Simulation summary

Formula & System & Theory & Remark & avg. bond length (stretching bonds) [angstrom] \\
\hline
hydroxylated α-cristobalite SiO$_{2}$(101) (single silanols, 4.9 OH/nm²) & band of the C-H stretch of CH bonded to two C and Ir (mixed with the antisymmetric C-H stretch of CH2 bonded to two C; 5 modes per cell) at the reacting site after the step O-H* + Ir(EtCp)(cod) → O-Ir(cod)* + EtCpH (cod = 1,5-cyclooctadiene), cell area 1.6 nm² & GGA-PBEsol & another conformer than in r2SCAN+rVV10; the product may have lower forms & 1.102 \\